Computed values

With PBEsol ΔSCF on r²SCAN+rVV10 geometries, we obtain for a surface Al atom (bonded to 3 O, and to Se of the adsorbate; 0.6 Å above the adsorbate-free surface's top heavy atom) beside reacted H2Se (split into HSe (on Al) and H (on O)) on bare, unpassivated (0001) surface of the α polymorph of Al2O3 (0.73 nm⁻² coverage) (remark: its lab check passed, but had no case like this; other products may be lower) an Al 2p3/2 relative binding energy (substrate line set to zero) of -0.21 eV.